formula & space group & case & functional & result \\
\hline
Ga$_2$InNSb$_2$ & Cm, no. 8 & - & hybrid DFT (HSE06) & calculated E$_g$ 0.00 eV \\
MoAgGa2 & P4/mmm & - & PET-OMAD-S (machine-learned potential) & bulk modulus K 146 GPa \\
TaTiMo2 & C2/m & - & BEEF-vdW & density of states within about 0.2 eV of the Fermi energy 1.156 states/eV per atom; mean Fermi speed 4.355 10⁵ m/s \\
Al$_3$AsSb$_2$ & P$\bar{4}$m2, no. 115 & on the lattice of Ga3AsSb2 & hybrid DFT (HSE06) & calculated E$_g$ 1.40 eV \\
Sr$_2$Au$_3$Ge (strontium gold germanide) & R$\bar{3}$m, no. 166 & - & DFT-PBEsol & lowest q = 0 optical phonon frequency ν$_{opt}$ (minus sign if imaginary) 44.82 1/cm \\
AlSc$_3$O$_6$ (aluminum scandium oxide) & R3, no. 146 & - & hybrid DFT (HSE06) & calculated minimum direct band gap 6.388 eV; hole effective mass m$_h$* harmonically averaged over directions 1.251 m₀ \\
CdZn$_2$S$_3$ (cadmium zinc sulfide) & I$\bar{4}$m2, no. 119 & +1.5% biaxial strain in the (001) plane & DFT-PBEsol & lowest q = 0 optical phonon frequency ν$_{opt}$ (minus sign if imaginary) 61.50 1/cm; mean phonon thermal conductivity κ$_{ph}$ at a temperature of 300 K 12.82 W/(m·K); lattice thermal conductivity κ$_⊥$ (normal to c) at 300 K 14.11 W/(m·K); κ$_l$,avg (300 K, no isotope scattering) 13.69 W/(m·K) \\
ordered Ga$_{0.8}$Al$_{0.2}$P & R3m, no. 160 & - & PET-MAD-S 1.6+D3(BJ) (machine-learned potential) & bulk modulus K 82 GPa \\